| Formula | System | Method | Remark | Result |
|---|---|---|---|---|
| near-interfacial V_Al defect with one H atom added, a-Al2O3 on a-InGaZnO4 | d_int = 1.8 Å (in a-Al2O3, from interface #1) | HISS | one site in one model; a metastable level in HSE06; the passivant doesn't stay bonded at the defect; its depth differs with its charge; the same calculation in HSE06 missed its lab check | defect level (0/-1) above EV of a-InGaZnO4 2.23 eV |
| N_O defect near the interface between amorphous SiO2 and the amorphous InGaZnO4 beneath it | 3.0 Å deep in the a-InGaZnO4 layer measured from interface 1, bonded to 1 Ga, 1 In and 2 Zn | HISS | one site in one model; one charge is only metastable; the glass itself may hold the carrier; includes a wider rearrangement of the stack; not converged with the cell's size; an unsure charge correction; the same calculation in HSE06 missed its lab check | defect level (+5/+4) above EV of a-InGaZnO4 3.61 eV |
| C on O's site near the interface of amorphous HfO2 on amorphous InGaZnO4 | 3.1 Å into the amorphous InGaZnO4 from interface 1 | HSE06 | one site in one model; one charge is only metastable; the glass itself may hold the carrier; includes a wider rearrangement of the stack; an unsure charge correction; its depth differs with its charge; this method missed its lab check | defect level (+6/+4) above EV of a-InGaZnO4 3.28 eV; defect level (+6/+2) above EV of a-InGaZnO4 3.05 eV |